Simulation summary

| Crystal | Space group | Case | Theory | Remark | Surface energy [J m⁻²] |
|---|---|---|---|---|---|
| Y2Pt2Sn(100) surface | #127 | film 3.8 angstroms in thickness | N12 | doubtful: it includes the strain energy of another functional's geometry | 1.5 |